Simulation summary

According to r2SCAN meta-GGA, BeHg5Te6(0 1 0) (space group No. 8) (6.7-Å-thick slab) has an electron affinity of 3.91 eV.

At the r2SCAN+rVV10 level, a (0 1 0)-oriented surface of silver permanganate (AgMnO4) (space group No. 14) (12.5-Å-thick slab) shows an electron affinity of 5.68 eV.

At the HSE06 hybrid DFT level, CaPdSeO6(11-20) (space group No. 149) (5.0-Å-thick slab) shows an electron affinity of 5.43 eV.

According to r2SCAN+rVV10, a sheet of KPb2C2O6F (space group No. 194) (1L) has an electron affinity of 1.76 eV.

At the HSE06 hybrid DFT level, SrCaZn2Si2(11-20) (space group No. 164) (4.2-Å-thick slab) shows an electron affinity of 2.71 eV.

According to r2SCAN meta-GGA, the (010) surface of Zn5SeTe4 (space group Cm) (4.2 Å film) has an electron affinity of 2.82 eV.

According to BLYP, Mg2AgInSe4(0 1 0) (space group No. 8) (4.3-Å-thick slab) has an electron affinity of 3.36 eV.

According to HSE06 hybrid DFT, a (0 0 1)-oriented surface of magnesium germanium nitride (MgGeN2) (space group No. 14) (8.3-Å-thick slab) has an electron affinity of 3.35 eV.

At the r2SCAN meta-GGA level, scandium aluminate perovskite(1 0 0) (5.2-Å-thick slab) shows an electron affinity of 2.50 eV.

According to optPBE-vdW, a sheet of 4H-silver iodide (3L) has an electron affinity of 4.16 eV.

According to BEEF-vdW, In4GaAsSb4(0 1 0) (space group No. 44) (9.0-Å-thick slab) has an electron affinity of 4.25 eV.

According to HSE06 hybrid DFT, InAl3P4(0 1 0) (space group No. 8) (5.9-Å-thick slab) has an electron affinity of 4.18 eV.

According to DFT-LDA, the (100) surface of Ca2AsH (space group P4/nmm) (8.7 Å film) has an electron affinity of 2.04 eV.

At the DFT (PBEsol) level, SnGe5(0 1 0) (space group No. 11) (8.2 Å layer with hydrogen surface passivation) shows an electron affinity of 3.62 eV.

At the r2SCAN+D3(BJ) level, a sheet of Bi2Sb2Se3Te3 (space group No. 10) (2L) shows an electron affinity of 4.80 eV.

According to DFT (PBEsol), a F substitutional on O in a sheet of nickel dioxide (NiO2) (on 1 of 24 sublattice sites) has an electron affinity of 6.91 eV.